Relaxed structures from a DFT study of Mo(CO)6 adsorbed on Si-terminated tetragonal MoSi2(112) precovered with 2.4 Cl per nm²

They can include metastable forms and reference structures, such as a clean host or a free molecule. Learned potentials proposed many of the starting structures, and made any amorphous part.

A slab (C6Cl4Mo33O6Si80), relaxed in rev-vdW-DF2 with the first 64 atoms held:
129
Lattice="12.8556 0 0 -0.0108 12.8556 0 0 0 27.5" pbc="T T F"
Si 0.033 0.033 6
Si 6.461 0.033 6
Si 3.244 3.247 6
Si 9.672 3.247 6
Si 0.028 6.461 6
Si 6.456 6.461 6
Si 3.239 9.675 6
Si 9.667 9.675 6
Si 4.03 0.817 6.673
Si 10.458 0.817 6.673
Si 0.814 4.031 6.673
Si 7.242 4.031 6.673
Si 4.025 7.245 6.673
Si 10.453 7.245 6.673
Si 0.808 10.459 6.673
Si 7.236 10.459 6.673
Mo 1.63 1.631 7.321
Mo 8.058 1.631 7.321
Mo 4.841 4.845 7.321
Mo 11.269 4.845 7.321
Mo 1.624 8.059 7.321
Mo 8.052 8.059 7.321
Mo 4.836 11.273 7.321
Mo 11.263 11.273 7.321
Si 5.657 2.445 7.968
Si 12.085 2.445 7.968
Si 2.44 5.659 7.968
Si 8.868 5.659 7.968
Si 5.652 8.873 7.968
Si 12.079 8.873 7.968
Si 2.435 12.087 7.968
Si 8.863 12.087 7.968
Si 0.015 0.015 8.641
Si 6.443 0.015 8.641
Si 3.226 3.229 8.641
Si 9.654 3.229 8.641
Si 0.01 6.443 8.641
Si 6.438 6.443 8.641
Si 3.221 9.657 8.641
Si 9.649 9.657 8.641
Mo 4.042 0.829 9.289
Mo 10.47 0.829 9.289
Mo 0.826 4.043 9.289
Mo 7.253 4.043 9.289
Mo 4.037 7.257 9.289
Mo 10.465 7.257 9.289
Mo 0.82 10.471 9.289
Mo 7.248 10.471 9.289
Si 1.642 1.643 9.937
Si 8.069 1.643 9.937
Si 4.853 4.857 9.937
Si 11.281 4.857 9.937
Si 1.636 8.071 9.937
Si 8.064 8.071 9.937
Si 4.847 11.285 9.937
Si 11.275 11.285 9.937
Si 5.639 2.427 10.609
Si 12.066 2.427 10.609
Si 2.422 5.641 10.609
Si 8.85 5.641 10.609
Si 5.633 8.855 10.609
Si 12.061 8.855 10.609
Si 2.417 12.069 10.609
Si 8.845 12.069 10.609
Mo 9.658 9.657 11.248
Mo 0.018 0.023 11.254
Mo 6.443 0.013 11.251
Mo 3.225 3.228 11.265
Mo 9.657 3.229 11.251
Mo 0.016 6.455 11.253
Mo 6.436 6.452 11.258
Mo 3.228 9.662 11.252
Si 7.225 10.448 11.844
Si 0.798 10.462 11.847
Si 4.032 0.81 11.856
Si 10.451 0.804 11.851
Si 0.805 4.05 11.871
Si 7.24 4.022 11.857
Si 4.031 7.236 11.861
Si 10.458 7.248 11.911
Si 11.242 4.815 12.6
Si 1.656 8.078 12.57
Si 1.642 1.628 12.747
Si 8.062 1.643 12.786
Si 4.84 4.85 12.781
Si 8.081 8.05 12.765
Si 4.833 11.281 12.764
Si 11.251 11.289 12.764
Mo 5.635 2.42 13.13
Mo 12.053 2.405 13.133
Mo 8.841 5.608 13.147
Mo 2.403 12.065 13.146
Mo 8.826 12.061 13.141
Mo 2.392 5.629 13.155
Mo 5.615 8.834 13.162
Mo 12.052 8.829 13.176
Si 9.686 3.27 13.848
Si 6.471 6.473 13.846
Si 3.246 9.669 13.848
Si 0.015 0.068 13.852
Si 6.452 0.051 13.851
Si 3.259 3.252 13.868
Si 9.704 9.653 13.855
Si 0.362 6.82 14.166
Si 7.267 10.359 14.293
Si 0.736 10.473 14.296
Si 10.303 0.868 14.445
Si 0.67 4.006 14.4
Si 3.973 0.807 14.454
Si 7.144 4.013 14.458
Si 10.673 6.807 14.536
Si 3.951 7.191 14.481
C 12.252 5.982 15.508
O 12.607 4.667 15.727
Cl 10.311 0.758 16.534
Cl 3.977 0.753 16.552
Cl 7.116 3.975 16.553
Cl 4.001 7.221 16.576
O 7.897 7.518 16.675
C 9.022 7.279 16.785
C 11.432 8.896 17.008
O 11.638 10.032 17
Mo 10.987 6.916 17.227
C 10.499 4.94 17.627
O 10.232 3.868 17.936
C 0.039 6.622 17.999
O 1.083 6.47 18.448
C 10.397 7.392 19.103
O 10.07 7.653 20.175
